BiSbSe2Te (space group R3m)
functional: PBEsol+D3
remark: doubtful: the gap is so narrow that the bands may be inverted
m_h* (harmonic average over directions): 0.063 m0

Sn3SO6 (space group Cmcm), at the lattice parameters of Pb3SO6
functional: DFT-LDA
remark: doubtful
m_h* (harmonic average over directions): 4.261 m0

MgSnZn2O4 (space group Cm), [001] axis strained uniaxially by +3%
functional: DFT-LDA
m_h* (harmonic average over directions): 1.336 m0
E(ε) − E(0): 2.613 meV/atom
uniaxial stress (tension positive): 2.287 GPa

In2GaAlN4 (space group P3m1), +2.4% uniaxial strain along [0001]
functional: GGA-PBE
remark: doubtful: the gap is so narrow that the bands may be inverted
m_h* (harmonic average over directions): 0.211 m0

LaLuAl2O6 (space group I-42m)
functional: WC
m_h* (harmonic average over directions): 1.069 m0

YLuTa2O8 (space group P2)
functional: mBJ
m_h* (harmonic average over directions): 3.572 m0

MgGeN2 (space group P21/c), ε_biax = +2% in the (010) plane, all other strains zero
functional: RPBE
m_h* (harmonic average over directions): 0.915 m0
E(ε) − E(0): 8.715 meV/atom
mean biaxial stress (tension positive): 5.246 GPa

CdZn7Te8 (space group R3m)
functional: PBE+D4
m_h* (harmonic average over directions): 0.283 m0